[RPBE] Zr diffusion along the Σ7 (21-30)[0001] symmetric tilt grain boundary in hcp Ru (remark: the same calculation in r2SCAN missed its lab check): migration barrier of the Zr_Ru–V_Ru complex in the [0001] direction = 2.59 eV, migration barrier of the Zr_Ru–V_Ru complex in the [45̄10] direction = 3.65 eV, activation energy for migration of the Zr interstitial or interstitialcy along [45̄10] = 4.83 eV